DFT results

At the HSE06 level, Cu1 In1 S4 Si1 [I-4] shows a calculated smallest valence-to-conduction band gap at the same k-point of 2.832 eV.
According to GLLB-SC, Ga2 In1 N3 [I-4m2] (uniaxial strain ∥ [001]: +3%) has a calculated smallest valence-to-conduction band gap at the same k-point of 1.397 eV.